DD-PBE0 on HSE06 geometries run on 3C-silicon carbide (space group F-43m, cubic), oxygen-vacancy pair (O(C)–v(Si)), 3C polytype, charge 0, spin 1, about C3v symmetry finished: net spin magnetization summed over all C sites = 1.89 electrons, net spin magnetization summed over all O sites = 0.00 electrons, net spin magnetization summed over all Si sites = 0.10 electrons